Relaxed structures from a DFT study of the solute Ge on the (111) surface of Cu (Fm-3m); unreconstructed, with the A step (close-packed, with a square microfacet), on the vicinal (557) surface with terraces 12.4 Å wide, one Ge per 7.6 Å of step

They can include metastable forms, forms that only their symmetry keeps from distorting, and reference structures, such as a clean host or a free molecule. Many lattices were held, and may come from another functional.

A slab (83 Cu and 1 Ge atoms), relaxed in PBEsol with the first 42 atoms held:
84
Lattice="7.5721 0 0 3.786 12.5568 0 0 0 23.7" pbc="T T F"
Cu 3.155 8.561 5.507
Cu 5.679 8.561 5.507
Cu 8.203 8.561 5.507
Cu 4.417 10.718 5.866
Cu 6.941 10.718 5.866
Cu 9.465 10.718 5.866
Cu 1.893 0.317 6.224
Cu 4.417 0.317 6.224
Cu 6.941 0.317 6.224
Cu 3.155 2.473 6.583
Cu 5.679 2.473 6.583
Cu 8.203 2.473 6.583
Cu 1.893 4.63 6.942
Cu 4.417 4.63 6.942
Cu 6.941 4.63 6.942
Cu 3.155 6.786 7.301
Cu 5.679 6.786 7.301
Cu 8.203 6.786 7.301
Cu 4.417 8.942 7.659
Cu 6.941 8.942 7.659
Cu 9.465 8.942 7.659
Cu 5.679 11.098 8.018
Cu 8.203 11.098 8.018
Cu 10.727 11.098 8.018
Cu 0.631 0.698 8.377
Cu 3.155 0.698 8.377
Cu 5.679 0.698 8.377
Cu 1.893 2.854 8.736
Cu 4.417 2.854 8.736
Cu 6.941 2.854 8.736
Cu 3.155 5.01 9.094
Cu 5.679 5.01 9.094
Cu 8.203 5.01 9.094
Cu 4.417 7.166 9.453
Cu 6.941 7.166 9.453
Cu 9.465 7.166 9.453
Cu 3.155 9.322 9.812
Cu 5.679 9.322 9.812
Cu 8.203 9.322 9.812
Cu 4.417 11.479 10.171
Cu 6.941 11.479 10.171
Cu 9.465 11.479 10.171
Cu 1.893 1.076 10.51
Cu 4.417 1.076 10.51
Cu 6.941 1.077 10.509
Cu 3.155 3.239 10.868
Cu 5.679 3.238 10.867
Cu 8.203 3.238 10.867
Cu 1.892 5.403 11.241
Cu 4.418 5.403 11.241
Cu 6.941 5.407 11.239
Cu 3.155 7.543 11.605
Cu 5.674 7.548 11.612
Cu 8.208 7.548 11.612
Cu 4.41 9.711 11.944
Cu 9.472 9.711 11.944
Cu 6.941 9.704 11.958
Cu 5.681 11.863 12.302
Cu 8.201 11.863 12.302
Cu 10.727 11.855 12.295
Cu 0.63 1.46 12.647
Cu 3.155 1.468 12.646
Cu 5.68 1.46 12.647
Cu 1.891 3.65 12.989
Cu 4.419 3.65 12.989
Cu 6.941 3.654 12.988
Cu 3.155 5.808 13.434
Cu 5.678 5.814 13.437
Cu 8.204 5.814 13.437
Cu 4.418 7.954 13.749
Cu 6.941 7.955 13.732
Cu 9.464 7.954 13.749
Cu 5.69 10.095 14.098
Cu 8.193 10.095 14.098
Ge 3.155 10.065 14.265
Cu 4.42 12.233 14.44
Cu 6.941 12.237 14.424
Cu 9.462 12.233 14.44
Cu 1.89 1.801 14.77
Cu 4.42 1.801 14.77
Cu 6.941 1.808 14.767
Cu 3.155 3.905 15.047
Cu 5.679 3.912 15.047
Cu 8.203 3.912 15.047

A slab (83 Cu and 1 Ge atoms), relaxed in PBEsol with the first 42 atoms held:
84
Lattice="7.5721 0 0 3.786 12.5568 0 0 0 23.7" pbc="T T F"
Cu 3.155 8.561 5.507
Cu 5.679 8.561 5.507
Cu 8.203 8.561 5.507
Cu 4.417 10.718 5.866
Cu 6.941 10.718 5.866
Cu 9.465 10.718 5.866
Cu 1.893 0.317 6.224
Cu 4.417 0.317 6.224
Cu 6.941 0.317 6.224
Cu 3.155 2.473 6.583
Cu 5.679 2.473 6.583
Cu 8.203 2.473 6.583
Cu 1.893 4.63 6.942
Cu 4.417 4.63 6.942
Cu 6.941 4.63 6.942
Cu 3.155 6.786 7.301
Cu 5.679 6.786 7.301
Cu 8.203 6.786 7.301
Cu 4.417 8.942 7.659
Cu 6.941 8.942 7.659
Cu 9.465 8.942 7.659
Cu 5.679 11.098 8.018
Cu 8.203 11.098 8.018
Cu 10.727 11.098 8.018
Cu 0.631 0.698 8.377
Cu 3.155 0.698 8.377
Cu 5.679 0.698 8.377
Cu 1.893 2.854 8.736
Cu 4.417 2.854 8.736
Cu 6.941 2.854 8.736
Cu 3.155 5.01 9.094
Cu 5.679 5.01 9.094
Cu 8.203 5.01 9.094
Cu 4.417 7.166 9.453
Cu 6.941 7.166 9.453
Cu 9.465 7.166 9.453
Cu 3.155 9.322 9.812
Cu 5.679 9.322 9.812
Cu 8.203 9.322 9.812
Cu 4.417 11.479 10.171
Cu 6.941 11.479 10.171
Cu 9.465 11.479 10.171
Cu 1.893 1.076 10.509
Cu 4.417 1.08 10.505
Cu 6.941 1.076 10.509
Cu 3.155 3.237 10.861
Cu 5.679 3.237 10.861
Cu 8.203 3.231 10.86
Cu 4.417 5.402 11.247
Cu 1.886 5.404 11.252
Cu 6.948 5.404 11.252
Cu 3.158 7.547 11.606
Cu 5.676 7.547 11.606
Cu 8.203 7.556 11.59
Cu 4.417 9.71 11.956
Cu 6.94 9.711 11.954
Cu 9.466 9.711 11.954
Cu 5.679 11.87 12.303
Cu 8.203 11.871 12.298
Cu 10.727 11.87 12.303
Cu 0.631 1.464 12.647
Cu 3.157 1.466 12.643
Cu 5.677 1.466 12.643
Cu 1.9 3.634 12.981
Cu 4.417 3.65 12.987
Cu 6.934 3.634 12.981
Cu 3.169 5.811 13.457
Cu 5.665 5.811 13.457
Ge 8.203 5.868 13.612
Cu 4.417 7.972 13.737
Cu 6.928 7.983 13.748
Cu 9.478 7.983 13.748
Cu 3.155 10.101 14.09
Cu 5.679 10.101 14.09
Cu 8.203 10.109 14.084
Cu 4.417 12.222 14.43
Cu 6.94 12.226 14.428
Cu 9.466 12.226 14.428
Cu 1.892 1.783 14.774
Cu 4.417 1.784 14.771
Cu 6.942 1.783 14.774
Cu 3.162 3.881 15.053
Cu 5.673 3.881 15.053
Cu 8.203 3.876 15.058

A slab (83 Cu and 1 Ge atoms), relaxed in PBEsol with the first 42 atoms held:
84
Lattice="7.5721 0 0 3.786 12.5568 0 0 0 23.7" pbc="T T F"
Cu 3.155 8.561 5.507
Cu 5.679 8.561 5.507
Cu 8.203 8.561 5.507
Cu 4.417 10.718 5.866
Cu 6.941 10.718 5.866
Cu 9.465 10.718 5.866
Cu 1.893 0.317 6.224
Cu 4.417 0.317 6.224
Cu 6.941 0.317 6.224
Cu 3.155 2.473 6.583
Cu 5.679 2.473 6.583
Cu 8.203 2.473 6.583
Cu 1.893 4.63 6.942
Cu 4.417 4.63 6.942
Cu 6.941 4.63 6.942
Cu 3.155 6.786 7.301
Cu 5.679 6.786 7.301
Cu 8.203 6.786 7.301
Cu 4.417 8.942 7.659
Cu 6.941 8.942 7.659
Cu 9.465 8.942 7.659
Cu 5.679 11.098 8.018
Cu 8.203 11.098 8.018
Cu 10.727 11.098 8.018
Cu 0.631 0.698 8.377
Cu 3.155 0.698 8.377
Cu 5.679 0.698 8.377
Cu 1.893 2.854 8.736
Cu 4.417 2.854 8.736
Cu 6.941 2.854 8.736
Cu 3.155 5.01 9.094
Cu 5.679 5.01 9.094
Cu 8.203 5.01 9.094
Cu 4.417 7.166 9.453
Cu 6.941 7.166 9.453
Cu 9.465 7.166 9.453
Cu 3.155 9.322 9.812
Cu 5.679 9.322 9.812
Cu 8.203 9.322 9.812
Cu 4.417 11.479 10.171
Cu 6.941 11.479 10.171
Cu 9.465 11.479 10.171
Cu 1.892 1.079 10.511
Cu 4.417 1.078 10.512
Cu 6.942 1.079 10.511
Cu 3.159 3.237 10.864
Cu 5.675 3.237 10.864
Cu 8.203 3.238 10.852
Cu 1.892 5.403 11.241
Cu 4.417 5.396 11.24
Cu 6.942 5.403 11.241
Cu 3.155 7.543 11.608
Cu 5.679 7.543 11.608
Cu 8.203 7.533 11.618
Cu 4.417 9.707 11.953
Cu 6.94 9.707 11.951
Cu 9.466 9.707 11.951
Cu 5.678 11.87 12.303
Cu 8.203 11.867 12.302
Cu 10.728 11.87 12.303
Cu 0.631 1.478 12.647
Cu 3.155 1.473 12.647
Cu 5.679 1.473 12.647
Cu 1.889 3.648 12.968
Cu 4.417 3.649 13.002
Cu 6.945 3.648 12.968
Cu 3.165 5.814 13.428
Cu 5.67 5.814 13.428
Cu 8.203 5.793 13.479
Cu 4.417 7.963 13.737
Cu 6.94 7.953 13.734
Cu 9.466 7.953 13.734
Cu 3.153 10.093 14.083
Cu 5.682 10.093 14.083
Cu 8.203 10.088 14.083
Cu 4.417 12.219 14.427
Cu 6.944 12.227 14.425
Cu 9.462 12.227 14.425
Cu 1.895 1.784 14.773
Cu 4.417 1.81 14.767
Cu 6.94 1.784 14.773
Cu 3.14 3.922 15.056
Cu 5.694 3.922 15.056
Ge 8.203 3.897 15.169

A slab (84 Cu and 1 Ge atoms), relaxed in PBEsol with the first 42 atoms held:
85
Lattice="7.5721 0 0 3.786 12.5568 0 0 0 23.7" pbc="T T F"
Cu 3.155 8.561 5.507
Cu 5.679 8.561 5.507
Cu 8.203 8.561 5.507
Cu 4.417 10.718 5.866
Cu 6.941 10.718 5.866
Cu 9.465 10.718 5.866
Cu 1.893 0.317 6.224
Cu 4.417 0.317 6.224
Cu 6.941 0.317 6.224
Cu 3.155 2.473 6.583
Cu 5.679 2.473 6.583
Cu 8.203 2.473 6.583
Cu 1.893 4.63 6.942
Cu 4.417 4.63 6.942
Cu 6.941 4.63 6.942
Cu 3.155 6.786 7.301
Cu 5.679 6.786 7.301
Cu 8.203 6.786 7.301
Cu 4.417 8.942 7.659
Cu 6.941 8.942 7.659
Cu 9.465 8.942 7.659
Cu 5.679 11.098 8.018
Cu 8.203 11.098 8.018
Cu 10.727 11.098 8.018
Cu 0.631 0.698 8.377
Cu 3.155 0.698 8.377
Cu 5.679 0.698 8.377
Cu 1.893 2.854 8.736
Cu 4.417 2.854 8.736
Cu 6.941 2.854 8.736
Cu 3.155 5.01 9.094
Cu 5.679 5.01 9.094
Cu 8.203 5.01 9.094
Cu 4.417 7.166 9.453
Cu 6.941 7.166 9.453
Cu 9.465 7.166 9.453
Cu 3.155 9.322 9.812
Cu 5.679 9.322 9.812
Cu 8.203 9.322 9.812
Cu 4.417 11.479 10.171
Cu 6.941 11.479 10.171
Cu 9.465 11.479 10.171
Cu 1.893 1.077 10.512
Cu 4.417 1.077 10.512
Cu 6.941 1.078 10.512
Cu 3.155 3.236 10.87
Cu 5.679 3.238 10.865
Cu 8.203 3.238 10.865
Cu 1.9 5.398 11.225
Cu 4.41 5.398 11.225
Cu 6.941 5.405 11.239
Cu 3.155 7.542 11.619
Cu 5.684 7.554 11.603
Cu 8.198 7.554 11.603
Cu 4.419 9.702 11.958
Cu 6.941 9.688 11.969
Cu 9.463 9.702 11.958
Cu 5.679 11.865 12.304
Cu 8.203 11.865 12.304
Cu 10.727 11.866 12.301
Cu 0.63 1.471 12.648
Cu 3.155 1.467 12.647
Cu 5.681 1.471 12.648
Cu 1.889 3.64 12.998
Cu 4.421 3.64 12.998
Cu 6.941 3.645 12.986
Cu 3.155 5.801 13.424
Cu 5.619 5.814 13.375
Cu 8.263 5.814 13.375
Cu 6.941 7.939 13.828
Cu 4.413 7.969 13.751
Cu 9.469 7.969 13.751
Cu 3.155 10.108 14.085
Cu 5.68 10.103 14.087
Cu 8.202 10.103 14.087
Cu 4.417 12.237 14.431
Cu 6.941 12.236 14.431
Cu 9.465 12.237 14.431
Cu 1.887 1.812 14.77
Cu 4.423 1.812 14.77
Cu 6.941 1.819 14.77
Cu 3.155 3.909 15.059
Cu 5.671 3.952 15.098
Cu 8.211 3.952 15.098
Ge 6.941 6.033 15.411

A slab (84 Cu and 1 Ge atoms), relaxed in PBEsol with the first 42 atoms held:
85
Lattice="7.5721 0 0 3.786 12.5568 0 0 0 23.7" pbc="T T F"
Cu 3.155 8.561 5.507
Cu 5.679 8.561 5.507
Cu 8.203 8.561 5.507
Cu 4.417 10.718 5.866
Cu 6.941 10.718 5.866
Cu 9.465 10.718 5.866
Cu 1.893 0.317 6.224
Cu 4.417 0.317 6.224
Cu 6.941 0.317 6.224
Cu 3.155 2.473 6.583
Cu 5.679 2.473 6.583
Cu 8.203 2.473 6.583
Cu 1.893 4.63 6.942
Cu 4.417 4.63 6.942
Cu 6.941 4.63 6.942
Cu 3.155 6.786 7.301
Cu 5.679 6.786 7.301
Cu 8.203 6.786 7.301
Cu 4.417 8.942 7.659
Cu 6.941 8.942 7.659
Cu 9.465 8.942 7.659
Cu 5.679 11.098 8.018
Cu 8.203 11.098 8.018
Cu 10.727 11.098 8.018
Cu 0.631 0.698 8.377
Cu 3.155 0.698 8.377
Cu 5.679 0.698 8.377
Cu 1.893 2.854 8.736
Cu 4.417 2.854 8.736
Cu 6.941 2.854 8.736
Cu 3.155 5.01 9.094
Cu 5.679 5.01 9.094
Cu 8.203 5.01 9.094
Cu 4.417 7.166 9.453
Cu 6.941 7.166 9.453
Cu 9.465 7.166 9.453
Cu 3.155 9.322 9.812
Cu 5.679 9.322 9.812
Cu 8.203 9.322 9.812
Cu 4.417 11.479 10.171
Cu 6.941 11.479 10.171
Cu 9.465 11.479 10.171
Cu 1.894 1.077 10.512
Cu 4.417 1.076 10.514
Cu 6.94 1.077 10.512
Cu 3.156 3.237 10.866
Cu 5.678 3.237 10.866
Cu 8.203 3.247 10.86
Cu 1.897 5.404 11.241
Cu 4.417 5.407 11.241
Cu 6.937 5.404 11.241
Cu 3.16 7.549 11.621
Cu 5.674 7.549 11.621
Cu 8.203 7.54 11.61
Cu 4.417 9.711 11.948
Cu 6.948 9.703 11.936
Cu 9.458 9.703 11.936
Cu 5.677 11.864 12.301
Cu 8.203 11.859 12.323
Cu 10.729 11.864 12.301
Cu 0.631 1.478 12.634
Cu 3.154 1.457 12.652
Cu 5.68 1.457 12.652
Cu 4.417 3.648 12.985
Cu 1.895 3.652 12.989
Cu 6.939 3.652 12.989
Cu 3.16 5.814 13.436
Cu 5.674 5.814 13.436
Cu 8.203 5.804 13.429
Cu 6.949 7.941 13.737
Cu 9.458 7.941 13.737
Cu 4.417 7.968 13.788
Cu 3.1 10.072 14.071
Cu 5.734 10.072 14.071
Cu 8.203 10.081 14.085
Cu 4.417 12.283 14.438
Cu 6.935 12.221 14.466
Cu 9.471 12.221 14.466
Cu 1.896 1.82 14.771
Cu 4.417 1.798 14.768
Cu 6.938 1.82 14.771
Cu 3.16 3.914 15.045
Cu 5.674 3.914 15.045
Cu 8.203 3.92 15.047
Ge 4.417 10.478 15.993

A slab (84 Cu and 1 Ge atoms), relaxed in PBEsol with the first 42 atoms held:
85
Lattice="7.5721 0 0 3.786 12.5568 0 0 0 23.7" pbc="T T F"
Cu 3.155 8.561 5.507
Cu 5.679 8.561 5.507
Cu 8.203 8.561 5.507
Cu 4.417 10.718 5.866
Cu 6.941 10.718 5.866
Cu 9.465 10.718 5.866
Cu 1.893 0.317 6.224
Cu 4.417 0.317 6.224
Cu 6.941 0.317 6.224
Cu 3.155 2.473 6.583
Cu 5.679 2.473 6.583
Cu 8.203 2.473 6.583
Cu 1.893 4.63 6.942
Cu 4.417 4.63 6.942
Cu 6.941 4.63 6.942
Cu 3.155 6.786 7.301
Cu 5.679 6.786 7.301
Cu 8.203 6.786 7.301
Cu 4.417 8.942 7.659
Cu 6.941 8.942 7.659
Cu 9.465 8.942 7.659
Cu 5.679 11.098 8.018
Cu 8.203 11.098 8.018
Cu 10.727 11.098 8.018
Cu 0.631 0.698 8.377
Cu 3.155 0.698 8.377
Cu 5.679 0.698 8.377
Cu 1.893 2.854 8.736
Cu 4.417 2.854 8.736
Cu 6.941 2.854 8.736
Cu 3.155 5.01 9.094
Cu 5.679 5.01 9.094
Cu 8.203 5.01 9.094
Cu 4.417 7.166 9.453
Cu 6.941 7.166 9.453
Cu 9.465 7.166 9.453
Cu 3.155 9.322 9.812
Cu 5.679 9.322 9.812
Cu 8.203 9.322 9.812
Cu 4.417 11.479 10.171
Cu 6.941 11.479 10.171
Cu 9.465 11.479 10.171
Cu 1.893 1.076 10.511
Cu 4.417 1.082 10.507
Cu 6.941 1.082 10.507
Cu 3.155 3.239 10.866
Cu 5.679 3.236 10.867
Cu 8.203 3.239 10.866
Cu 1.893 5.407 11.246
Cu 4.418 5.403 11.242
Cu 6.94 5.403 11.242
Cu 3.161 7.543 11.601
Cu 5.679 7.545 11.634
Cu 8.198 7.543 11.601
Cu 4.422 9.703 11.946
Cu 6.936 9.703 11.946
Cu 9.465 9.708 11.938
Cu 5.679 11.858 12.307
Cu 8.202 11.869 12.299
Cu 10.728 11.869 12.299
Cu 0.631 1.465 12.645
Cu 3.155 1.465 12.645
Cu 5.679 1.455 12.651
Cu 1.893 3.645 12.987
Cu 4.419 3.647 12.986
Cu 6.939 3.647 12.986
Cu 3.162 5.795 13.434
Cu 5.679 5.812 13.439
Cu 8.196 5.795 13.434
Cu 9.465 7.907 13.721
Cu 4.412 7.957 13.773
Cu 6.946 7.957 13.773
Cu 3.208 10.122 14.083
Cu 5.679 10.104 14.091
Cu 8.15 10.122 14.083
Cu 4.423 12.248 14.435
Cu 6.935 12.248 14.435
Cu 9.465 12.212 14.466
Cu 1.893 1.806 14.772
Cu 4.421 1.797 14.77
Cu 6.937 1.797 14.77
Cu 3.158 3.902 15.046
Cu 5.679 3.909 15.044
Cu 8.2 3.902 15.046
Ge 9.465 9.114 15.769
